Calculated properties

- Sn3PtSe8 (P-3m1), under biaxial strain of -1% in the (0001) plane: rev-vdW-DF2 E_strained − E_unstrained 1.874 meV atom⁻¹, ⟨σ∥⟩ (tension positive) -1.225 GPa
- Ag3Cu3Sn2 (Amm2), under biaxial strain of +1.6% in the (001) plane: PET-OMat-S (machine-learned potential) E_strained − E_unstrained 1.738 meV atom⁻¹, ⟨σ∥⟩ (tension positive) 0.730 GPa
- SrAl2HfO6 (Imm2), uniaxial strain ∥ [100]: -3%: SevenNet-0+D3(BJ) (machine-learned potential) E_strained − E_unstrained 7.653 meV atom⁻¹, σ_uniaxial (tensile > 0) -8.066 GPa
- Sr2Pb2ZrSnTi2O12 (I4mm), under biaxial strain of -2% in the (110) plane: DFT (PBEsol) E_strained − E_unstrained 10.14 meV atom⁻¹, ⟨σ∥⟩ (tension positive) -6.338 GPa
- TaNbO5 (P2_1/m), uniaxial strain ∥ [010]: -1.2%: PET-OMat-S (machine-learned potential) E_strained − E_unstrained 1.444 meV atom⁻¹, σ_uniaxial (tensile > 0) -2.668 GPa
- Al2PAs (R3m), under biaxial strain of +1.2% in the (0001) plane: DFT (PBE) E_strained − E_unstrained 3.299 meV atom⁻¹, ⟨σ∥⟩ (tension positive) 1.942 GPa
- Al4PSb3 (Pmm2), under biaxial strain of +2% in the (001) plane: PBE+D3 E_strained − E_unstrained 5.910 meV atom⁻¹, ⟨σ∥⟩ (tension positive) 1.705 GPa
- Pb2SiSe4 (P2_1/c), uniaxial strain ∥ [001]: +2%: GFN1-xTB (tight binding) E_strained − E_unstrained 1.035 meV atom⁻¹, σ_uniaxial (tensile > 0) 0.657 GPa
- BiCu3S3 (R-3), under biaxial strain of +0.8% in the (0001) plane: PET-OMAD-S+D3(BJ) (machine-learned potential) E_strained − E_unstrained 0.885 meV atom⁻¹, ⟨σ∥⟩ (tension positive) 1.027 GPa
- alpha-LiFeO2-type lithium indium oxide, under biaxial strain of +2.4% in the (001) plane: DFT (LDA) E_strained − E_unstrained 9.070 meV atom⁻¹, ⟨σ∥⟩ (tension positive) 5.450 GPa
- Mo2SSe3, two-dimensional crystal, uniaxial strain εxx = +1%, x ∥ shortest lattice vector: GFN1-xTB (tight binding) E_strained − E_unstrained 0.740 meV atom⁻¹, 2D uniaxial stress σ (positive in tension) 0.723 N/m
- CoPt2Ni (Cm), uniaxial strain ∥ [100]: -1%: PET-OMat-S (machine-learned potential) E_strained − E_unstrained 1.023 meV atom⁻¹, σ_uniaxial (tensile > 0) -2.473 GPa
- Li2InSb (P4/mmm), under biaxial strain of +2.4% in the (001) plane: PET-OMat-S (machine-learned potential) (remark: doubtful: it relaxed to a cell whose proportions differ from the given one's by over 8%) E_strained − E_unstrained 2.992 meV atom⁻¹, ⟨σ∥⟩ (tension positive) -0.011 GPa
- Ga3Al3As5Sb (P3m1), -1% biaxial strain in the (0001) plane: DFT (r2SCAN) E_strained − E_unstrained 2.462 meV atom⁻¹, ⟨σ∥⟩ (tension positive) -1.684 GPa
- WMoS2Se2 (P3m1), under biaxial strain of -0.5% in the (0001) plane: PET-OMat-S+D3(BJ) (machine-learned potential) E_strained − E_unstrained 0.703 meV atom⁻¹, ⟨σ∥⟩ (tension positive) -1.220 GPa
- Mg2CdHg2Te5 (I-4m2), under biaxial strain of +3% in the (110) plane: PET-MAD-S 1.6 (machine-learned potential) E_strained − E_unstrained 6.230 meV atom⁻¹, ⟨σ∥⟩ (tension positive) 0.980 GPa